| Formula | System | Method | Remark | Peak cross-section of the O K-edge absorption (1st of 4 peaks) [Mb] | Peak cross-section of the O K-edge absorption (2nd of 4 peaks) [Mb] | Peak cross-section of the O K-edge absorption (3rd of 4 peaks) [Mb] | Peak cross-section of the O K-edge absorption (4th of 4 peaks) [Mb] |
|---|---|---|---|---|---|---|---|
| amorphous InGaZnO4 of low density (5.24 g/cm³) | O atom (of a hydroxyl; neighbours Zn at 1.96 Å (which has 4 O), In at 2.13 Å (5 O); H at 0.966 Å; 0.97 Å from the defect) at interstitial H (charge +1; as a hydroxyl; nearest metals Zn at 2.5 Å, In at 2.7 Å, Ga at 3.2 Å, Ga at 3.4 Å and Zn at 3.5 Å), 1 eV broadening, energy scale calibrated to ZnO's measured peak | LAK with a full core hole on r²SCAN geometries | not checked against measurements; a learned potential made the glass | 1.54 | 0.68 | 0.47 | 0.53 |